First-principles data

crystal; system; functional; remark; log10(kf/s⁻¹) at 250 °C
non-crystalline HfO2 with 6.7 surface OH groups per square nanometer; "reaction C4H10O3P* + H* → C4H10 + HO3P* at a full inhibitor layer of butylphosphonic acid (bound by BuPO3H2 + OH* → PC4H10O3* + H2O; 3.3 per nm²), surface cell area 1.19 nm²"; transition-state theory on ωB97M-V//r2SCAN+rVV10; "r2SCAN+rVV10 missed its lab check on layers' densities and losses; one patch of a glass that a learned potential made; other bonds change too; with estimated vibrations"; -23.3
bare W(110) surface; "reaction CHO2* → CHO* + O* at a full inhibitor layer of HCOOH (bound by HCOOH → CHO2* + ½ H2; 7.4 per nm²), surface cell area 1.48 nm²"; transition-state theory on rev-vdW-DF2//r2SCAN+rVV10; "r2SCAN+rVV10 missed its lab check on layers' densities and losses; a higher saddle may lie on the way; with estimated vibrations"; -2.2
a-Si3N4 with 4.3 NH2/nm² and 4.3 NH/nm²; "reaction C2H3O2* + H* → CH4 + CO2* at a full inhibitor layer of acetic acid (bound by AcOH + NH2* → C2H3O2* + NH3; 4.3 per nm²), surface cell area 1.16 nm²"; transition-state theory on HSE06-D3(BJ)//r2SCAN+rVV10; "r2SCAN+rVV10 missed its lab check on layers' densities and losses; its edge-sharing tetrahedra may be unusually reactive; one patch of a glass that a learned potential made; the slab has a lower form; with estimated vibrations"; -24.1
non-crystalline Al2O3 with 7.2 surface OH groups per square nanometer; "reaction C5H15N2Si* + H* → CH4 + C4H12N2Si* at a full inhibitor layer of tris(dimethylamino)(methyl)silane (bound by SiMe(NMe2)3 + H* → SiC5H15N2* + C2H7N; 1.8 per nm²), surface cell area 1.11 nm²"; transition-state theory on rev-vdW-DF2//r2SCAN+rVV10; "r2SCAN+rVV10 missed its lab check on layers' densities and losses; one patch of a glass that a learned potential made; the slab has a lower form; with estimated vibrations"; -0.4
bare Mo(110); "reaction CHO2* → CHO* + O* at a full inhibitor layer of HCOOH (bound by HCOOH → CHO2* + ½ H2; 7.2 per nm²), 1.54 nm² cell"; transition-state theory on optB88-vdW//r2SCAN+rVV10; "r2SCAN+rVV10 missed its lab check on layers' densities and losses; with estimated vibrations"; -2.7